At the r2SCAN+D3(BJ) level, C9H7N3OTe (#2) shows a computed band gap E_g of 1.8 eV.

According to DFT-HSE06, TaNb2MoCo8 (#156) (under an applied pressure of 10 GPa) (remark: doubtful) has an atomic volume of 13 Å^3/atom.

According to DFT-PBEsol, Hf3AuN (#221) (+2% biaxial strain parallel to (110), zero out-of-plane strain) has a near-Fermi-level density of states (DOS, window half-width ≈ 0.2 eV) of 0.541 states/eV per atom, an elastic strain energy of 16.68 meV atom⁻¹ and an average in-plane stress (tensile positive) of 7.897 GPa.

According to DFT-HSE06, LiLuS2 (#166) (-4.5% biaxial strain parallel to (0001), zero out-of-plane strain) has a m_e* of 0.37 m_e.

At the DFT-PBEsol level, Rb2ZnSnTe4 (I-42m) (on the lattice of Rb2CdSnTe4) shows a C33 of 46.45 GPa, a C44 of 5.64 GPa, an isotropic Poisson ratio (VRH) of 0.271, a polycrystalline longitudinal elastic wave velocity v_l of 2.308 km/s, a S-wave velocity of the polycrystalline material of 1.294 km/s and a Debye temperature Θ_D from the average sound velocity of 130.9 K.

At the PET-OMat-S (machine-learned potential) level, TiBiO3 (#221) shows a bulk modulus of 179 GPa.

According to DFT-PBEsol, SnSi5C6 (#146) ([0001] axis strained by -3%, remaining dimensions unchanged) (remark: doubtful) has a m_e* of 0.33 m_e.

At the PET-OMat-S (machine-learned potential) level, Li2Si3O7 (#57) (+1.6% [100] uniaxial strain) shows an elastic strain energy of 0.819 meV atom⁻¹ and a σ (uniaxial, tension positive) of 1.333 GPa.

According to DFT-HSE06, SmNiRuGe2 (#119) (under an applied pressure of 3 GPa) has a magnetic moment per atom of 1.2 μ_B/atom.

At the DFT-HSE06 level, MnV2O2F8 (#12) (under an applied pressure of 1 GPa) shows a magnetic moment per atom of 0.4 μ_B/atom.

According to DFT-PBEsol, Ti2Co8Zn3InGa2 (#139) has a ΔE_f of -0.3 eV atom⁻¹.

According to MACE-MPA-0+D3(BJ) (machine-learned potential), AuH4WNTe4 (I-4) has a ΔE_f of -0.1 eV atom⁻¹.